Calculated properties

crystal & symmetry & system & theory & result & lab value \\
\hline
In$_{2}$NbHf$_{5}$ & No. 12 & tin substitutional on indium, 1 in every 8 substituted & r2SCAN & lattice constant a 6.189 Å; unit-cell edge length b 6.188 Å; length of lattice vector c 9.551 Å; ⟨d⟩ from the doped site to its 12 NNs 3.172 Å; ΔV/V (per-atom volumes) 0.085 % & - \\
CuZnP2O7 & C2/c & - & HSE06 & lattice constant a 9.543 Å; unit-cell edge length b 8.224 Å; length of lattice vector c 6.749 Å; theoretical density 4.175 g cm⁻³; mean distance to the closest neighbouring atom 1.602 Å; lattice angle β of the conventional cell 114.5 degrees & - \\
orthorhombic MnLaO$_{3}$ & - & nickel substitutional on manganese, 1 in every 8 substituted & r2SCAN & lattice constant a 5.519 Å; unit-cell edge length b 7.796 Å; length of lattice vector c 5.533 Å; ⟨d⟩ from the doped site to its 6 NNs 2.039 Å; ΔV/V (per-atom volumes) -0.973 % & - \\
SnS2 & R-3m & - & HSE06+D3 & lattice constant a 3.648 Å; length of lattice vector c 54.93 Å; theoretical density 4.317 g cm⁻³; mean distance to the closest neighbouring atom 2.557 Å; average interlayer distance d 6.104 Å & a = 3.64, c = 53 Å (rhombohedral R-3m); SnS2 (P-3m1): density = 4.5 g/cm³ (288 to 298 K) \\